Calculated properties

Compound	Space group	Functional	Theoretical density [g/cm3]	E$_{hull}$ (compound itself excluded from the hull) [meV/atom]
tetragonal ThLa$_{2}$O$_{4}$I$_{2}$	I4/mmm, tetragonal	r²SCAN+D4	6.79	17